Computed values

Compound & Theory & Remark & Harmonic free energy of adsorption at 10 Pa (200 °C) [eV] & Harmonic free energy of adsorption at 10 Pa (300 °C) [eV] & Harmonic free energy of adsorption at 10 Pa (400 °C) [eV] \\
\hline
AlH$_2$(N(CH$_3$)$_2$) adsorbed on Al/Ru-terminated RuAl(110) & rev-vdW-DF2 & this method missed its lab check on binding energies & -2.59 & -2.34 & -2.10 \\